Calculated properties

orthorhombic Y2Pt3In5 intermetallic (No. 36) was studied in r2SCAN meta-GGA, where its cell volume per atom equals 21.5 Å³/atom.